Computed values

Calculations on Cu1 Rh1 Sc1 Si2 in I-4m2, #119 with r²SCAN yield a mean Bader atomic volume of scandium of 11.3 Å^3, a mean Bader atomic volume of rhodium of 19.4 Å^3, a mean Bader atomic volume of copper of 12.9 Å^3 and a mean Bader atomic volume of silicon of 15.6 Å^3.

Calculations on Sr2CmSbO6 in P21/c, #14 with r²SCAN yield an average electron effective mass of 0.42 m_0.

Calculations on Se1 Te3 in Cmmm, #65 with r²SCAN+rVV10 yield an interband part of Im ε(ω) at a photon energy of 3 eV of 0.92 and an interband part of Im ε(ω) at a photon energy of 5 eV of 0.26.

With r²SCAN, we obtain for Na1 Pu3 S4 in Cmmm, #65 a magnitude of the spin contribution to the plutonium magnetic moment in the presence of SOC of 4.83 Bohr magnetons and a net μ_spin (SOC) of 16.38 μB per formula unit.